Simulation summary

monoclinic Ti2V2C3 in C2/m, monoclinic; r2SCAN; λ⟨ω²⟩ (r2SCAN): 675 meV²; Allen-Dynes logarithmic average frequency ω_ln calculated with the r2SCAN functional: 41.0 meV
orthorhombic copper germanium selenide; r2SCAN; bulk modulus B_0: 68 GPa
Ba2FeO4 in P21/c; r2SCAN; atomic volume: 16.9 Å³ per atom
orthorhombic Mn2RhGe3 in Cmmm, orthorhombic; phonons alone in PBEsol, with the spins held in order, at 300 K; electronic mean free path ℓ (300 K, phonon scattering only): 4.3 nm; phonon-limited electrical resistivity at 300 K: 42.31 μΩ cm
rhombohedral Na7SbO6 in R3, rhombohedral; r2SCANh; atomic volume: 12.8 Å³ per atom
orthorhombic LiMg2Ag2 in Cmcm, orthorhombic, (101) face; r2SCAN; γ_surf: 0.92 J m-2
tetragonal Pb3Ti2O7 in I4/mmm, tetragonal; r2SCAN; atomic volume: 13.3 Å³ per atom
hexagonal Ti3SiN2 in P6_3/mmc, hexagonal; phonons alone in PBEsol, at 300 K; electron λ_mfp(300 K): 4.1 nm
monoclinic Sc6Se5S in C2/m, monoclinic, (131) face; r2SCAN; γ_surf: 0.59 J m-2
LN-type zinc tin trioxide; r2SCAN, of the electrons alone, at long wavelengths; birefringence Δn: 0.035; refractive index: 2.081
tetragonal Fe4Co5 in I4/mmm, tetragonal; r2SCAN; maximum local moment m_max: 2.96 μ_B; magnetic polarization J: 2.36 T; modulus of the electron spin polarization P(E_F): 58 %; ferromagnetic stabilization energy relative to the lowest competing magnetic order: 225 meV per magnetic atom
tetragonal YTi2Al4 in I4/mmm, tetragonal; r2SCAN; G: 69 GPa; Young's modulus of elasticity: 169 GPa
orthorhombic nickel(II) selenate in Cmcm, orthorhombic; r2SCAN; G: 50 GPa; Young's modulus of elasticity: 126 GPa
orthorhombic Ti3SnO in Cmcm, orthorhombic, (131) face; r2SCAN; γ_surf: 1.44 J m-2
HfMoN in P4/nmm; r2SCAN, intrinsic part, bands filled at 300 K; r2SCAN spin Hall conductivity with spin polarization parallel to the spin current: 59 ħ/e S/cm; σ_SH (r2SCAN): -64 ħ/e S/cm
trigonal HgPt2S3 in P-3m1, trigonal; Boltzmann equation in r2SCAN (remark: without scattering by electrons; metallic, and in good metals electrons carry most of the heat; the lattice part leaves out scattering by electrons, so may be too high); max-to-min anisotropy ratio of the phonon thermal conductivity at 300 K from r²SCAN BTE calculations: 2.86; κ_lat along the lowest-conductivity axis (T = 300 K, BTE, r²SCAN): 1.43 W/m-K; r²SCAN-calculated mean κ_ph at 300 K: 3.2 W/m-K
monoclinic Zr2BeAs in P2_1/m, monoclinic; anisotropic Eliashberg theory in r2SCAN; T_c (anisotropic Eliashberg, r2SCAN): 0.0 K
Ag2CuAsSe4 in I-4; HSE06; computed energy gap: 0.62 eV
double perovskite Ba2ScSbO6; r2SCAN+U; a-axis lattice thermal conductivity κ_lat at 300 K (r2SCAN+U, phonon BTE): 8.98 W/m-K; r2SCAN+U phonon thermal conductivity in the b direction at 300 K from the Boltzmann transport equation: 8.98 W/m-K; κ_ph ∥ c (300 K, BTE, r2SCAN with Hubbard U): 8.98 W/m-K; lattice thermal conductivity along the most conductive direction at 300 K (BTE, r2SCAN+U): 8.98 W/m-K; phonon mean free path at 50% cumulative lattice thermal conductivity at 300 K (BTE, r2SCAN+U): 62.9 nm; average lattice thermal conductivity of the isotopically pure crystal at 300 K (BTE, r2SCAN+U): 9.03 W/m-K
monoclinic trivanadium heptaoxide in C2/c, monoclinic; r2SCAN+U; bulk modulus B_0: 83 GPa
tetragonal Ga2SiTe in I-42d, tetragonal, (110) face; r2SCAN; γ_surf: 0.68 J m-2
orthorhombic dirubidium chromate in Pnma, orthorhombic; Boltzmann equation in r2SCAN; mean fractional phonon linewidth at T = 300 K from r²SCAN Boltzmann transport calculations: 20.34 %
orthorhombic Sr2Pt3Si5 in Ibam, orthorhombic; r2SCAN, for the best-conducting or the mean polarisation (remark: above a zero of ε1 at 2.92 eV that is too damped to count); lowest plasmon excitation energy (polarization-averaged or polarized along the best-conducting direction): 16.50 eV
tetragonal Tc4Al3 in I4/mmm, tetragonal, (001) face; r2SCAN; vacuum work function: 2.78 eV
tetragonal BaSe2S in P-42_1m, tetragonal; AMSET without the carriers' screening of phonons (r2SCAN's bands fitted to HSE06's, with spin-orbit coupling); μ_n at 900 K from AMSET: 5 cm²/(V s); AMSET power factor at 900 K and optimal electron doping: 4.5 μW/(cm K²); n-type Seebeck coefficient S (10¹⁹ cm⁻³, 900 K, AMSET): -423 μV K⁻¹; peak n-type ZT at 900 K with an assumed lattice thermal conductivity: 0.31; electron mobility μ_e at 900 K along the second-highest-mobility axis (AMSET): 6 cm²/(V s); inverse electron lifetime due to polar phonons in the impurity-free crystal at 900 K: 530.8 per ps
CaMoN3 in C2/m; HSE06; computed smallest direct band-gap energy E_g,dir: 1.87 eV; crystallographic density D_x: 4.26 g/cm^3; decomposition energy ΔE_d (compound minus competing phases): 165 meV atom⁻¹
monoclinic ordered ZnGeAs0.5P1.5 in C2, monoclinic; Boltzmann equation in r2SCAN; proportion of κ_L due to wave-like phonon tunnelling at 300 K (Boltzmann equation, r2SCAN): 0.00 %; κ_ph anisotropy (most conductive over least conductive direction) at T = 300 K in r2SCAN: 1.19; lowest directional κ_L at 300 K (r2SCAN): 25.81 W/m-K; mode-averaged phonon linewidth normalized by frequency at 300 K with the r2SCAN meta-GGA: 0.7 %; directionally averaged lattice thermal conductivity κ_L at 300 K from the r2SCAN phonon BTE: 28.02 W/m-K
orthorhombic BaPdIn2 in Cmcm, orthorhombic; r2SCAN+rVV10; mean imaginary relative permittivity ε″ due to interband transitions in the 800–2500 nm range: 31.3; mean absorption cross section per unit volume of a small sphere in water at wavelengths from 700 to 1350 nm: 6.8 μm² per μm³; mean absorption cross section per unit volume of a small sphere in water at wavelengths from 400 to 700 nm: 20.8 μm² per μm³
monoclinic niobium(IV) chloride in C2/m, monoclinic, (10-1) face; r2SCAN+rVV10; γ_surf: 0.14 J m-2
monoclinic K4GaAl2Si3O12Br in Cc, monoclinic; HSE06; computed smallest direct band-gap energy E_g,dir: 5.78 eV
chalcopyrite lithium selenoindate in I-42d, tetragonal; G₀W₀@r2SCAN; N_v*K* (holes, G_0W_0): 1.0; single-shot GW effective mass of holes in the lightest direction: 0.83 mₑ; maximum directional hole effective mass (G₀W₀): 0.93 mₑ; assured N_v*K* for holes from single-shot GW: 1.0; assured G0W0 hole DOS effective mass: 0.92 mₑ
tetragonal Ta4BeAl in P4/mcc, tetragonal, (112) face; r2SCAN; vacuum work function: 4.10 eV